Calculated properties

crystal, case, method, remark, result
a-InGaZnO (In:Ga:Zn = 2:1:1), "O atom (bonded to 3 In; 3.68 Å from the defect) at an O vacancy (charge +2; the missing O was bonded to 2 In and 1 Zn; nearest metals In at 2.2 Å, Zn at 2.4 Å, In at 2.4 Å, In at 3.1 Å and Zn at 3.2 Å)", LAK on r²SCAN geometries, such values missed their lab check; a learned potential made the glass, nuclear quadrupole coupling constant C_Q of ¹⁷O 5.15 MHz
Ga2O3 (amorphous), "O atom (bonded to 3 Ga; 2.89 Å from the defect) at an O vacancy (charge +2; the missing O was bonded to 3 Ga; nearest metals Ga at 2.0 Å, Ga at 2.1 Å, Ga at 2.7 Å, Ga at 3.0 Å and Ga at 3.0 Å)", DFT-r2SCAN, "such values missed their lab check; a learned potential made the glass; the sign means little, as η is near 1", nuclear quadrupole coupling constant C_Q of ¹⁷O -3.60 MHz; η (EFG) 0.96
a-InGaZnO (In:Ga:Zn = 1:1:2), "O atom (bonded to 1 Ga and 2 Zn; 3.70 Å from the defect) at an O vacancy (charge 0; the missing O was bonded to 2 Ga and 1 Zn; nearest metals Ga at 1.5 Å, Ga at 1.8 Å, Ga at 3.2 Å, Zn at 3.3 Å and Zn at 3.4 Å)", LAK on r²SCAN geometries, such values missed their lab check; a learned potential made the glass; includes a lasting rearrangement of the glass, nuclear quadrupole coupling constant C_Q of ¹⁷O 4.92 MHz
a-InGaZnO (In:Ga:Zn = 2:3:1), "O atom (bonded to 1 In and 2 Ga; 2.53 Å from the defect) at interstitial H (charge -1; as a hydroxyl; nearest metals Ga at 2.5 Å, Ga at 2.6 Å, Ga at 2.6 Å, In at 2.9 Å and In at 2.9 Å)", HSE06 on r²SCAN geometries, "such values missed their lab check; a learned potential made the glass; it may ionize in a larger cell; metals trap two of the electrons, and in HSE06 such forms are almost never as stable as charge +1", nuclear quadrupole coupling constant C_Q of ¹⁷O 4.86 MHz
a-InGaZnO (In:Ga:Zn = 2:1:2), "O atom (bonded to 1 In, 2 Ga and 1 Zn; 2.99 Å from the defect) at an O vacancy (charge +2; the missing O was bonded to 2 Ga and 1 Zn; nearest metals Zn at 2.1 Å, Ga at 2.3 Å, Ga at 2.8 Å, Zn at 3.1 Å and In at 3.1 Å)", LAK on r²SCAN geometries, such values missed their lab check; a learned potential made the glass, nuclear quadrupole coupling constant C_Q of ¹⁷O -2.16 MHz
low-density amorphous structure of InGaZnO4 at 4.75 grams per cubic centimetre, "O atom (bonded to 3 Ga; to 3 Ga and 1 Zn without the defect; 3.82 Å from the defect) at an O vacancy holding one H (charge -1; as H on metal; the missing O was bonded to 2 In and 1 Ga; nearest metals Ga at 1.9 Å, In at 2.0 Å, In at 2.2 Å, Zn at 3.3 Å and Zn at 3.4 Å)", LAK on r²SCAN geometries, "such values missed their lab check; a learned potential made the glass; the structure isn't a minimum in HSE06; metals trap two of the electrons, and in HSE06 such forms are almost never as stable as charge +1", nuclear quadrupole coupling constant C_Q of ¹⁷O 5.11 MHz
amorphous In-Ga oxide (In:Ga = 1:5), "O atom (bonded to 3 Ga; 2.75 Å from the defect) at interstitial H (charge -1; as H on metal; nearest metals Ga at 1.6 Å, Ga at 2.6 Å, Ga at 3.1 Å, Ga at 3.2 Å and Ga at 3.3 Å)", DFT-r2SCAN, such values missed their lab check; a learned potential made the glass; usually not the lowest form at this charge, nuclear quadrupole coupling constant C_Q of ¹⁷O 6.02 MHz; η (EFG) 0.47
amorphous In-Zn oxide (In:Zn = 5:1), "O atom (bonded to 2 In and 2 Zn; 3.62 Å from the defect) at an O vacancy (charge 0; the missing O was bonded to 4 In; nearest metals In at 1.8 Å, In at 2.0 Å, In at 2.8 Å, In at 2.8 Å and In at 3.7 Å)", LAK on r²SCAN geometries, such values missed their lab check; a learned potential made the glass; the structure isn't a minimum in HSE06; it may ionize in a larger cell; includes a lasting rearrangement of the glass, nuclear quadrupole coupling constant C_Q of ¹⁷O -3.46 MHz
a-InGaZnO (In:Ga:Zn = 5:1:3), "O atom (bonded to 2 In, 1 Ga and 1 Zn; 2.79 Å from the defect) at an O vacancy holding one H (charge -1; as H on metal; the missing O was bonded to 1 Ga and 2 Zn; nearest metals In at 1.6 Å, In at 1.8 Å, Zn at 1.9 Å, Zn at 3.5 Å and In at 3.6 Å)", DFT-r2SCAN, "such values missed their lab check; a learned potential made the glass; it may ionize in a larger cell; metals trap two of the electrons, and in HSE06 such forms are almost never as stable as charge +1", nuclear quadrupole coupling constant C_Q of ¹⁷O 3.47 MHz; η (EFG) 0.55
a-InGaZnO (In:Ga:Zn = 10:1:1), "O atom (bonded to 4 In; 2.99 Å from the defect) at interstitial H (charge -1; as H on metal; nearest metals In at 1.8 Å, In at 2.1 Å, In at 2.8 Å, In at 2.8 Å and In at 2.8 Å)", DFT-r2SCAN, such values missed their lab check; a learned potential made the glass; usually not the lowest form at this charge, nuclear quadrupole coupling constant C_Q of ¹⁷O -2.18 MHz; η (EFG) 0.80
a-InGaZnO (In:Ga:Zn = 4:1:1), "O atom (bonded to 2 Ga and 1 Zn; 3.31 Å from the defect) at an O vacancy (charge +2; the missing O was bonded to 3 In and 1 Ga; nearest metals Ga at 1.6 Å, In at 2.1 Å, In at 2.5 Å, In at 2.8 Å and In at 3.3 Å)", DFT-r2SCAN, such values missed their lab check; a learned potential made the glass, nuclear quadrupole coupling constant C_Q of ¹⁷O 4.71 MHz; η (EFG) 0.58
amorphous Ga-Zn oxide (Ga:Zn = 1:2), "O atom (bonded to 2 Ga and 1 Zn; 2.23 Å from the defect) at interstitial H (charge +1; as a hydroxyl; nearest metals Zn at 2.5 Å, Zn at 2.5 Å, Zn at 2.5 Å, Zn at 2.9 Å and Ga at 2.9 Å)", HSE06 on r²SCAN geometries, such values missed their lab check; a learned potential made the glass, nuclear quadrupole coupling constant C_Q of ¹⁷O 4.58 MHz
amorphous Ga-Zn mixed oxide with a molar Ga-to-Zn ratio of 1:1, "O atom (bonded to 2 Ga and 1 Zn; 2.01 Å from the defect) at an O vacancy (charge +2; the missing O was bonded to 1 Ga and 3 Zn; nearest metals Ga at 2.1 Å, Zn at 2.2 Å, Zn at 2.2 Å, Zn at 2.2 Å and Ga at 3.0 Å)", LAK on r²SCAN geometries, such values missed their lab check; a learned potential made the glass; includes a lasting rearrangement of the glass, nuclear quadrupole coupling constant C_Q of ¹⁷O 4.89 MHz
amorphous In-Ga-Zn oxide (In:Ga:Zn = 3:1:1), "O atom (bonded to 3 In and 1 Zn; 2.59 Å from the defect) at an O vacancy holding two H (charge 0; as two H on metals; the missing O was bonded to 2 In and 2 Zn; nearest metals Zn at 1.9 Å, In at 2.2 Å, Zn at 2.5 Å, In at 2.5 Å and Zn at 3.0 Å)", LAK on r²SCAN geometries, such values missed their lab check; a learned potential made the glass, nuclear quadrupole coupling constant C_Q of ¹⁷O -2.13 MHz
amorphous In-Ga oxide (In:Ga = 3:1), "O atom (bonded to 3 In and 1 Ga; 3.04 Å from the defect) at interstitial H (charge -1; as H on metal; nearest metals In at 1.8 Å, In at 2.0 Å, Ga at 2.4 Å, In at 2.9 Å and In at 3.5 Å)", LAK on r²SCAN geometries, such values missed their lab check; a learned potential made the glass; usually not the lowest form at this charge; includes a lasting rearrangement of the glass, nuclear quadrupole coupling constant C_Q of ¹⁷O 3.02 MHz
In2O3 (amorphous), "O atom (bonded to 3 In; 2.70 Å from the defect) at interstitial H (charge -1; as H on metal; nearest metals In at 1.8 Å, In at 2.0 Å, In at 2.2 Å, In at 3.0 Å and In at 3.4 Å)", LAK on r²SCAN geometries, such values missed their lab check; a learned potential made the glass; usually not the lowest form at this charge; includes a lasting rearrangement of the glass, nuclear quadrupole coupling constant C_Q of ¹⁷O 4.04 MHz
amorphous In-Zn mixed oxide with a molar In-to-Zn ratio of 1:2, "O atom (bonded to 1 In and 3 Zn; 2.96 Å from the defect) at an O vacancy holding two H (charge +2; as one H on metal and a hydroxyl; the missing O was bonded to 2 In and 2 Zn; nearest metals Zn at 2.0 Å, In at 2.1 Å, In at 2.6 Å, Zn at 3.0 Å and Zn at 3.0 Å)", DFT-r2SCAN, such values missed their lab check; a learned potential made the glass, nuclear quadrupole coupling constant C_Q of ¹⁷O -2.15 MHz; η (EFG) 0.51
a-InGaZnO (In:Ga:Zn = 4:2:3), "O atom (neighbours Ga at 1.91 Å (which has 4 O), Zn at 2.00 Å (3 O), In at 2.13 Å (5 O); 2.35 Å from the defect) at an O vacancy holding one H (charge -1; as H on metal; the missing O was bonded to 1 In, 1 Ga and 2 Zn; nearest metals Zn at 1.6 Å, In at 2.0 Å, In at 2.2 Å, Zn at 2.3 Å and Ga at 3.0 Å)", DFT-r2SCAN, "such values missed their lab check; a learned potential made the glass; it may ionize in a larger cell; metals trap two of the electrons, and in HSE06 such forms are almost never as stable as charge +1", nuclear quadrupole coupling constant C_Q of ¹⁷O 4.97 MHz; η (EFG) 0.66
amorphous In-Ga-Zn oxide (In:Ga:Zn = 1:3:2), "O atom (bonded to 1 In and 3 Zn; 4.00 Å from the defect) at interstitial H (charge -1; as a hydroxyl; nearest metals Zn at 2.6 Å, In at 2.6 Å, In at 2.7 Å, Ga at 3.0 Å and Ga at 3.1 Å)", HSE06 on r²SCAN geometries, "such values missed their lab check; a learned potential made the glass; metals trap two of the electrons, and in HSE06 such forms are almost never as stable as charge +1; the sign means little, as η is near 1", nuclear quadrupole coupling constant C_Q of ¹⁷O -2.44 MHz
amorphous In-Ga oxide (In:Ga = 1:2), "O atom (bonded to 2 In and 2 Ga; 2.73 Å from the defect) at an O vacancy holding two H (charge 0; as two H on metals; the missing O was bonded to 4 Ga; nearest metals Ga at 1.6 Å, Ga at 2.1 Å, Ga at 2.3 Å, Ga at 2.3 Å and Ga at 3.2 Å)", LAK on r²SCAN geometries, such values missed their lab check; a learned potential made the glass, nuclear quadrupole coupling constant C_Q of ¹⁷O -1.67 MHz
a-InGaZnO (In:Ga:Zn = 2:2:1), "O atom (bonded to 2 In and 1 Ga at 1.82 to 2.11 Å), quenched structure 6, no defects", HSE06 on r²SCAN geometries, such values missed their lab check; a learned potential made the glass, nuclear quadrupole coupling constant C_Q of ¹⁷O 5.25 MHz
a-InGaZnO (In:Ga:Zn = 3:2:1), "O atom (bonded to 3 In and 1 Ga at 1.95 to 2.39 Å), quenched structure 2, no defects", HSE06 on r²SCAN geometries, "such values missed their lab check; a learned potential made the glass; the sign means little, as η is near 1", nuclear quadrupole coupling constant C_Q of ¹⁷O 2.06 MHz
amorphous In-Zn oxide (In:Zn = 1:3), "O atom (bonded to 2 In and 2 Zn at 1.95 to 2.15 Å), defect-free, quenched sample 3", r²SCAN with semicore states, "such values missed their lab check; a learned potential made the glass; the sign means little, as η is near 1", nuclear quadrupole coupling constant C_Q of ¹⁷O 2.73 MHz
amorphous Ga-Zn oxide (Ga:Zn = 5:1), "O atom (bonded to 3 Ga at 1.84 to 1.90 Å), defect-free, quenched sample 2", LAK on r²SCAN geometries, such values missed their lab check; a learned potential made the glass, nuclear quadrupole coupling constant C_Q of ¹⁷O 4.21 MHz